Simulation summary

Compound; Space group; Case; Method; Remark; Result
a shorted capacitor of polar (Pca21) Hf0.5Zr0.5O2 (001) between Ta-ended TaN(111) electrodes; -; 8 cation planes thick, ordered alloy, rock-salt TaN strained to fit the film, abrupt single-domain model, polarization counted from cubic fluorite, with 1/2 F added for each outermost cation at its top interface, at the bottom electrode; PBEsol on r2SCAN+rVV10 geometries; "the same calculation in r2SCAN+rVV10 missed its lab check; an electrode reconstructed; includes any change in the interface's bonding"; n-type Schottky barrier for P away from the electrode relative to P toward it -0.72 eV
amorphous indium zinc oxide with an atomic In:Zn ratio of 1:1; -; "O atom (bonded to 3 In and 1 Zn; 3.01 Å from the defect) at an O vacancy holding two H (charge +2; as one H on metal and a hydroxyl; the missing O was bonded to 3 In; nearest metals In at 1.9 Å, In at 2.3 Å, In at 2.7 Å, Zn at 3.3 Å and Zn at 3.4 Å)"; r²SCAN; "such values missed their lab check; a learned potential made the glass; includes a lasting rearrangement of the glass"; "¹⁷O quadrupole coupling C_Q (eQV_zz/h) -2.86 MHz; asymmetry parameter η of the electric field gradient tensor 0.29"
oxidative addition reaction Mo(CH₂CHCHCH₂)₂ + CH₄ → MoH(CH₂CHCHCH₂)₂(CH₃) in the gas phase; -; -; ωB97X-D3(BJ); -; "ΔS of reaction at 1 bar and 298 K -170.0 J/(mol K); zero-point energy difference (products minus reactants) 9.2 kJ/mol"
AlP:Mg (F-43m, N_Mg = 7.6×10²⁰ cm⁻³, 3.12% of Al sites); -; periodic dopants in the neutral charge state, lattice vectors of the r2SCAN-relaxed undoped host, spin-orbit effects omitted; HSE06 on r2SCAN geometries; not checked against measurements; "valence-band shift ΔEv relative to the undoped crystal, aligned at the host cores 0.107 eV; VBM spectral weight 91 %; percentage contribution of magnesium to the valence band maximum (VBM) 0.9 %; doping-induced conduction band edge shift (aligned at the host cores) 0.049 eV; spectral weight PKm(k) of the conduction band edge state 99 %; Mg-projected weight of the conduction-band edge 0.5 %"
a single In adatom on Si(111), with one Cl on each top Si atom; -; -; GGA-PBEsol; the same calculation in r2SCAN+rVV10 missed its lab check on metal adatoms; Eb of the adatom relative to the free atom (negative = bound) -1.775 eV
reaction AlH3(N(CH3)3)* → AlH3* + N(CH3)3* on Al/Ni-terminated NiAl(110) precovered with 3.0 (EtCp) per nm²; -; slab cell with a surface area of 1.64 nm²; harmonic transition-state theory on optB88-vdW//rev-vdW-DF2; "the same calculation in rev-vdW-DF2 missed its lab check on clean surfaces' barriers; the layer rearranges into a higher form than its reference, and a lower one may exist; only an estimate, as no saddle converged; may be too fast, as any rise to the separated fragments isn't counted"; "log₁₀ of the forward rate constant kf (s⁻¹) at 200 °C 4.1; log₁₀ of the forward rate constant kf (s⁻¹) at 300 °C 5.4; log₁₀ of the forward rate constant kf (s⁻¹) at 400 °C 6.4"
amorphous InGaZnO_x (In/Ga/Zn molar ratio 2/3/1); -; "Ga atom (bonded to 4 O; 3.81 Å from the defect) at interstitial H (charge +1; as a hydroxyl; nearest metals Ga at 2.4 Å, In at 2.5 Å, Ga at 2.5 Å, Ga at 2.8 Å and Ga at 3.0 Å)"; r²SCAN; "not checked against measurements; a learned potential made the glass; includes a lasting rearrangement of the glass; without the cell's charged background, about 0.2 eV higher per unit of positive charge; with the core hole its sign may differ"; "initial-state Ga 1s core-level binding energy shift relative to the Ga average in the defect-free film -0.32 eV; Ga 1s binding energy shift in the initial-state approximation, relative to the same atom without the defect -0.08 eV"
cubic GaAl₃P₄; P4̄3m; Si replacing P (Si_P), alloy with ordered site occupancies; r2SCAN with HSE06 band edges; this method missed its lab check; "donor level (+1/0) above Ev 0.25 eV; donor level (+1/0) below Ec 2.05 eV; acceptor level (0/−1) above Ev 0.74 eV; acceptor level (0/−1) below Ec 1.57 eV"
aqueous-phase scission of the indium–arsenic bond in In(OH)₂(H₂O)-AsH₂ (a molecular model for InAs) by HF; -; 1 more explicit water molecule(s), etchant 1 M, mechanism in which the metal first takes up the new group; LC-ωPBE-D3(BJ)/SMD//B3LYP-D4; "this method missed its lab check; includes the metal's uptake of water; the metal may hold too few waters"; "Gibbs free energy of the reactant complex relative to the separated reactants at 25 °C -11.6 kJ/mol; relative Gibbs energy of TS1 (In-F bond forming and H transfer, 25 °C, separated reactants taken as zero) 15.1 kJ/mol; G_rel of the 1st intermediate (intact bond, new metal-bound group other than H2O, T = 25 °C, referenced to separated reactants) -27.4 kJ/mol; relative Gibbs energy of TS2 (3 H transfers, 25 °C, separated reactants = 0) 54.4 kJ/mol; G_rel of intermediate 2 after coordination of a new non-water ligand to the metal and before bond cleavage (25 °C, reference: separated reactants) 8.5 kJ/mol; Gibbs energy ΔG of the In–As bond-breaking transition state TS3 at 25 °C referenced to infinitely separated reactants 19.7 kJ/mol"
reaction CO* → C* + O* on Ru/Si-terminated CsCl-type RuSi(110) precovered with 14.4 Si per nm²; -; slab cell with a surface area of 0.97 nm²; rev-vdW-DF2; "this method missed its lab check on clean surfaces' barriers; the surface itself rearranges"; "reverse barrier referenced to the products adsorbed separately 3.17 eV; apparent activation energy relative to the gas-phase reactant 0.55 eV; difference in gas-referenced transition-state energy between the covered and clean surfaces (covered − clean) -0.50 eV"
low-density a-InGaZnO₄ model with ρ = 4.75 g·cm⁻³; -; hydroxyl's O at interstitial H (charge +1); r2SCAN ΔSCF; "a learned potential made the glass; without the cell's charged background, about 0.2 eV higher per unit of positive charge; some sites aren't minima in HSE06; some sites include a lasting rearrangement of the glass"; mean O 1s binding energy of the 4 sites bound to 1 In, 1 Ga and 1 Zn minus that of all O atoms in the defect-free film 1.85 eV
3C-SiC (F-43m) containing 1.5×10²¹ cm⁻³ of substitutional Pb_C (3.12% of the C sublattice); -; periodic dopants in the neutral charge state, lattice vectors of the r2SCAN-relaxed undoped host, spin-orbit effects omitted; LAK on r2SCAN geometries; not checked against measurements; "conduction-band velocity normalised to the undoped value, after correction for supercell folding, at the energy to which one electron per dopant would fill the band 1.04; Bloch spectral weight of the unfolded CB where EF would lie if each dopant donated one electron 72 %; projection of the conduction band onto Pb atoms at the Fermi energy for one electron per dopant atom 6.3 %; replaced-atom character of the undoped conduction band at the energy corresponding to a filling of one electron per dopant 0.8 %"
cubic yttrium oxide; -; Zr replacing Y (Zr_Y), Y site with O coordination number 6 and average bond distance 2.28 Å, supercell moment 1 μB for charge 0, 0 μB for charge -1, metastable atomic arrangement for charge -1; HISS; "a lower electronic state was found; such values missed their lab check"; "Franck–Condon energy EFC in final charge state 0, from the ground-state geometry of initial charge state -1 1.17 eV; mean number of phonons emitted (Huang–Rhys factor) on relaxing in charge state 0 from the charge -1 geometry 48; effective vibrational energy ħΩ of the charge 0 state along the 0/-1 configuration coordinate 20 meV; Franck–Condon energy EFC in final charge state -1, from the ground-state geometry of initial charge state 0 1.15 eV; mean number of phonons emitted (Huang–Rhys factor) on relaxing in charge state -1 from the charge 0 geometry 34; effective vibrational energy ħΩ of the charge -1 state along the 0/-1 configuration coordinate 28 meV"
zinc-blende ZnS; -; Geᵢ diffusion, path: the lowest for long-range travel, charge 0; DD-r2SCAN; "a rival form or path lies close; not checked against measurements"; "lowest principal component of the activation elastic dipole tensor, transition state minus the orientation average of the ground state (positive if the crystal expands) -8.1 eV; intermediate principal component of the activation elastic dipole, saddle point minus orientation-averaged ground state (positive if it expands the crystal) -2.2 eV; largest eigenvalue of ΔPij = Pij(saddle) − ⟨Pij(ground state)⟩ averaged over orientations (positive for lattice expansion) 3.7 eV"
wurtzite beryllium oxide; P6₃mc; H at an interstitial site next to B replacing Be (Hᵢ–B_Be), charge 0, Cs symmetry, local vibrational mode: the 3rd highest of 3, a bend or wag of H across its bond to B; r²SCAN; -; "ω_harm 1674 cm⁻¹; harmonic frequency with the defect's H replaced by D 1220 cm⁻¹; ¹⁸O-labelled mode wavenumber in the harmonic approximation (label replacing one ¹⁶O at 1.51 Å from the B of the defect) 1671 cm⁻¹"
the aqueous cleavage of the Si-O bond of SiF3-OGa(OH)2(H2O) (a cluster model of a silicate of Ga) by H3PO4; -; 3 further explicit waters, etchant at 1 mol/L, associative path; ωB97M-V/SMD//B3LYP-D4; "this method missed its lab check; includes the metal's uptake of water; the metal may hold too few waters; forms with a further bridge, which can be much lower, were left out"; "Gibbs free energy of the reactant complex relative to the separated reactants at 25 °C -25.7 kJ/mol; ΔG of TS1 for Si-O bond formation at 25 °C with respect to the separate reactants 6.9 kJ/mol; free energy of intermediate 1 (adduct) at 25 °C with respect to the separated reactants -13.8 kJ/mol; relative Gibbs energy of TS2 (2 H transfers, 25 °C, separated reactants = 0) 10.3 kJ/mol; Gibbs energy ΔG of the 2nd intermediate (addition complex) relative to the infinitely separated reactants at 25 °C -9.1 kJ/mol; Gibbs energy ΔG of transition state 3 (silicon–oxygen bond formation) at 25 °C with respect to the reactants at infinite separation 10.1 kJ/mol"
gaseous PtCl2(tmeda); -; name: dichloro(tetramethylethylenediamine)platinum; binary-encounter-Bethe (BEB) theory on G0W0 levels//ωB97X-D3(BJ); not checked against measurements; "electron-impact total ionization cross section (TICS) at 8 eV 0.00336 Å²; electron-impact total ionization cross section (TICS) at 10 eV 1.41 Å²; electron-impact total ionization cross section (TICS) at 12 eV 3.85 Å²; electron-impact total ionization cross section (TICS) at 15 eV 8.19 Å²; electron-impact total ionization cross section (TICS) at 20 eV 16.2 Å²; electron-impact total ionization cross section (TICS) at 30 eV 27.7 Å²"
orthorhombic hafnium oxide; Pca2₁; Sc replacing Hf (Sc_Hf), charge 0, spin 1/2, about C1 symmetry, nucleus: Hf with 7 O at 2.03 to 2.24 Å, 2.24 Å from the atom with the most spin; DD-PBE0 on HSE06 geometries; "a lower, rearranged state exists; the electron may be partly the host's own; the isotropic part lacks core polarization"; "isotropic hyperfine coupling constant of ¹⁷⁷Hf -14.8 MHz; axial part (A∥ − A_iso)/2 of the ¹⁷⁷Hf hyperfine tensor 0.29 MHz"
Ruddlesden-Popper Sr₄Ti₃O₁₀ with 2 Sr replaced by Ca per 2 formula units; -; lowest arrangement found, stress-free, space group Pc, the ideal Ruddlesden-Popper cell's axes a ≤ b, single domain at 0 K and fixed strain; GGA-PBEsol; "the same calculation in r2SCAN+rVV10 missed its lab check; the Ruddlesden-Popper cell can't hold tilts that may lower it; the cell is polar, so this may be a frozen ferroelectric's response"; "large-signal εr (E ∥ b, ±1 MV/cm) 124; ΔPb at 1 MV/cm (stiffer polarity) 10.16 μC/cm²; energy storage density at 1 MV/cm along b, in the stiffer direction 4.20 J/cm³; b-axis polarisation at 1 MV/cm relative to zero field (softer sense) 11.57 μC/cm²; energy storage density at 1 MV/cm along b, in the softer direction 4.93 J/cm³"
aluminum nitride; -; Ca replacing Al next to Ca replacing Al (Ca_Al–Ca_Al), charge -1, spin 1/2, about Cs symmetry, nucleus: Ca with 4 N at 2.18 to 2.24 Å, part of the defect, 2.21 Å from the atom with the most spin; HSE06; -; "⁴³Ca nuclear quadrupole coupling constant -3.18 MHz; ηQ 0.77; Voronoi atomic spin population ρ 0.036 electrons; integrated s spin density inside the atomic PAW sphere 0.003 electrons; p contribution to the site's PAW-sphere spin magnetisation 0.010 electrons; Nd↑ − Nd↓ in the atom's PAW sphere 0.024 electrons"
bulk diffusion of O in Ru; -; -; r2SCAN+rVV10; the same calculation in r2SCAN missed its lab check; "relative energy of substitutional O, referenced to the most stable O state there 0.34 eV; energy of the O interstitial relative to the lowest-energy O configuration there 0.00 eV"
reaction Rh(acac)(cod)* → Rh(cod)* + acac* on Rh(111) precovered with 23.5 B per nm²; -; 1.57 nm² cell, acac: acetylacetonate, cod: 1,5-cyclooctadiene; RPBE//rev-vdW-DF2; "the layer has a lower arrangement that the search missed; the barrier may be far too high, as the path may not begin at the reactant's lowest pose; the saddle has no imaginary mode on a rigid slab; the surface itself rearranges; the search may have missed a lower arrangement of the layer; DFT didn't follow the whole path; the saddle is mainly another motion than the bond's breaking; it binds differently on the clean surface; the clean surface's value is doubtful"; difference in gas-referenced transition-state energy between the covered and clean surfaces (covered − clean) -0.39 eV
monoclinic Al₇BN₈; Cm; Si replacing N (Si_N), chemically ordered alloy, host site 2a with 1 B/3 Al coordination, d_avg = 1.83 Å; DD-RSH-CAM; this method missed its lab check on levels; emission FWHM at 300 K for hole capture in charge state -1 0.58 eV
reactant complex of the gas-phase abstraction Ir(acac)3 + CH3 → Ir(CH3C(O)CHC(CH2)O)(acac)2 + CH4; -; "doublet; acac: acetylacetonate"; ωB97X-D3(BJ); -; "length of the C–H bond that is cleaved in the reaction 1.10 Å; C-H MBO (bond broken on reaction) 0.95; separation of the carbon and hydrogen atoms between which the reaction forms a bond 2.97 Å; Mayer bond order of the C–H bond formed in the reaction 0.00"
reaction Cu(P(CH3)3)(Cp)* → Cu(cyclo[CCHCHCHCH])(P(CH3)3)* + H* on Al-terminated θ-CuAl2(001) precovered with 6.0 C2H5 per nm²; -; slab cell with a surface area of 1.83 nm²; harmonic transition-state theory on optB88-vdW//rev-vdW-DF2; "the same calculation in rev-vdW-DF2 missed its lab check on clean surfaces' barriers; the surface itself rearranges; it may split as it lands; the barrier may be too high, as the path starts above the reactants' lowest state; the layer rearranges into a higher form than its reference, and a lower one may exist; the search may have missed a lower arrangement of the layer; may be too fast, as any rise to the separated fragments isn't counted"; "log₁₀ of the forward rate constant kf (s⁻¹) at 200 °C -19.2; log₁₀ of the forward rate constant kf (s⁻¹) at 300 °C -13.8; log₁₀ of the forward rate constant kf (s⁻¹) at 400 °C -9.9"
fluorite calcium fluoride; -; Y replacing Ca (Y_Ca), spin magnetic moments of 1 and 0 μB in charge states 0 and -1, respectively, metastable in charge state -1; HISS; "one charge is never the lowest (negative U); one charge would lose its carrier to a band; this method missed its lab check"; "acceptor level (0/−1) above Ev 10.61 eV; acceptor level (0/−1) below Ec -0.01 eV"
monoclinic zirconia; P2₁/c; K replacing Zr (K_Zr); r²SCAN; -; K dopant offset from the lattice site at q = +1 0.71 Å
amorphous In-Ga-Zn oxide (In:Ga:Zn = 3:2:1); -; "O atom (neighbours Ga at 1.90 Å (which has 4 O), Ga at 1.94 Å (3 O), Zn at 2.09 Å (4 O), In at 2.12 Å (6 O); 2.84 Å from the defect) at an O vacancy holding one H (charge -1; as H on metal; the missing O was bonded to 1 In, 1 Ga and 1 Zn; nearest metals In at 1.7 Å, Ga at 1.8 Å, Ga at 2.7 Å, Ga at 3.1 Å and In at 3.7 Å)"; HSE06 on r2SCAN geometries; "such values missed their lab check; a learned potential made the glass; metals trap two of the electrons, and in HSE06 such forms are almost never as stable as charge +1; includes a lasting rearrangement of the glass; the sign means little, as η is near 1"; "¹⁷O quadrupole coupling C_Q (eQV_zz/h) 2.23 MHz; asymmetry parameter η of the electric field gradient tensor 0.82"
gas-phase protolytic ligand exchange between RhCl₃ and HN(CH₃)₂ forming Rh(N(CH₃)₂)Cl₂ and HCl; -; -; ωB97M-V//ωB97X-D3(BJ); "this method missed its lab check on activation energies; the saddle lies below the separated products; a ground state's spin is unsure"; ΔH‡ (298 K, singlet path, vs. separated reactants) -51.3 kJ/mol
reaction of RhF₆ with H₂O₂ to form Rh(OOH)F₅ and HF in the gas phase; -; -; ωB97M-V//ωB97X-D3(BJ); -; "Eckart κ for the highest-lying transition state (quartet path) at 100 °C 1; Eckart κ for the highest-lying transition state (quartet path) at 200 °C 1; Eckart κ for the highest-lying transition state (quartet path) at 300 °C 1; Eckart κ for the highest-lying transition state (quartet path) at 400 °C 1"
wurtzite AlN doped with Y (25% of all cation sites), with the dopants filling adjacent c-planes in sequence; -; stress-free Al₃₆Y₁₂N₄₈ supercell, coherent polarization reversal via the layered hexagonal structure; LDA; -; half of the polarisation reversal 2P_s along the c-axis 121.2 μC/cm²
amorphous Ga-Zn oxide (Ga:Zn = 1:2); -; "H atom (neighbours Ga at 1.70 Å (which has 3 O), Zn at 1.74 Å (2 O); nearest O at 2.56 and 2.90 Å) at an O vacancy holding one H (charge 0; as H on metal; the missing O was bonded to 2 Ga and 1 Zn; nearest metals Zn at 1.6 Å, Ga at 1.9 Å, Ga at 2.1 Å, Zn at 3.1 Å and Zn at 3.5 Å)"; r²SCAN; "a learned potential made the glass; this form is never the stable one in HSE06"; local s spin magnetization inside the PAW sphere 0.027 electrons